Ca on Y's site next to F on O's site in cubic Y2O3 (Ia-3) (charge -1, spin 1/2, on the Y site with 6 O at a mean 2.28 Å, about C1 symmetry, nucleus: Y with 5 O at 2.22 to 2.33 Å and 1 F at 2.42 Å, 4.0 Å from the atom with the most spin) was studied in PBEsol on HSE06 geometries (remark: hardly checked against measurements for such a metal; the orbital term is left out, and may be large; the isotropic part lacks core polarization), where its ⁸⁹Y Fermi contact coupling a_iso equals -34.1 MHz and its ⁸⁹Y dipolar hyperfine coupling constant T (A∥ = A_iso + 2T) equals -3.02 MHz.
The (La_Hf–Y_Hf) defect complex in m-HfO2 (charge -1, spin 1/2, about C1 symmetry, nucleus: Y with 7 O at 2.15 to 2.46 Å, part of the defect, 2.17 Å from the atom with the most spin) was studied in PBEsol on HSE06 geometries (remark: this charge is never the stable one; the isotropic part lacks core polarization), where its ⁸⁹Y Fermi contact coupling a_iso equals 5.20 MHz and its ⁸⁹Y dipolar hyperfine coupling constant T (A∥ = A_iso + 2T) equals -0.60 MHz.
The (Y_Ge–Y_Ge) defect complex in quartz-type GeO2 (charge -1, spin 1/2, about C1 symmetry, nucleus: Y with 7 O at 2.09 to 3.01 Å, part of the defect, 4.74 Å from the atom with the most spin) was studied in HSE06 hybrid DFT (remark: this charge is never the stable one; the isotropic part lacks core polarization), where its ⁸⁹Y Fermi contact coupling a_iso equals -1.61 MHz and its ⁸⁹Y dipolar hyperfine coupling constant T (A∥ = A_iso + 2T) equals -0.41 MHz.
Within PBEsol on HSE06 geometries, the (Mg_Al–Y_Al) defect complex in AlN (charge 0, spin 1/2, about Cs symmetry, nucleus: Y with 5 N at 2.14 to 2.81 Å, part of the defect, 2.17 Å from the atom with the most spin) (remark: the isotropic part lacks core polarization) is found to have a ⁸⁹Y Fermi contact coupling a_iso of 2.16 MHz and a ⁸⁹Y dipolar hyperfine coupling constant T (A∥ = A_iso + 2T) of -11.4 MHz.
Within DD-PBE0 on HSE06 geometries, the point defect Y_La in A-La2O3 (charge -1, spin 1/2, about Cs symmetry, nucleus: Y with 7 O at 2.22 to 2.95 Å, part of the defect, 5.22 Å from the atom with the most spin) (remark: hardly checked against measurements for such a metal; the defect's images may have set the spin's place; the isotropic part lacks core polarization) is found to have a ⁸⁹Y Fermi contact coupling a_iso of 1.24 MHz and a ⁸⁹Y dipolar hyperfine coupling constant T (A∥ = A_iso + 2T) of -0.88 MHz.
Within HSE06 hybrid DFT, the (Ta_Zr–Y_Zr) defect complex in monoclinic ZrO2 (P21/c) (charge +1, spin 1/2, about C1 symmetry, nucleus: Y with 7 O at 2.18 to 2.36 Å, part of the defect, 2.36 Å from the atom with the most spin) (remark: the isotropic part lacks core polarization) is found to have a ⁸⁹Y Fermi contact coupling a_iso of 3.38 MHz and a ⁸⁹Y dipolar hyperfine coupling constant T (A∥ = A_iso + 2T) of 0.12 MHz.
The (N_O–Y_Al) defect complex in alpha-Al2O3 (R-3c) (charge 0, spin 1/2, about C1 symmetry, nucleus: Y with 5 O at 2.06 to 2.28 Å and 1 N at 2.31 Å, part of the defect, 2.31 Å from the atom with the most spin) was studied in r2SCAN on HSE06 geometries (remark: the isotropic part lacks core polarization), where its ⁸⁹Y Fermi contact coupling a_iso equals -29.9 MHz and its ⁸⁹Y dipolar hyperfine coupling constant T (A∥ = A_iso + 2T) equals -7.59 MHz.
Ga on Hf's site next to Y on Zr's site in HfZrO4 (Pc) (polar orthorhombic phase, Hf and Zr in alternate (001) planes, charge -1, spin 1/2, about C1 symmetry, nucleus: Y with 8 O at 2.13 to 3.05 Å, part of the defect, 2.42 Å from the atom with the most spin) was studied in r2SCAN on HSE06 geometries (remark: this charge is never the stable one; the isotropic part lacks core polarization), where its ⁸⁹Y Fermi contact coupling a_iso equals 1.34 MHz and its ⁸⁹Y dipolar hyperfine coupling constant T (A∥ = A_iso + 2T) equals -0.49 MHz.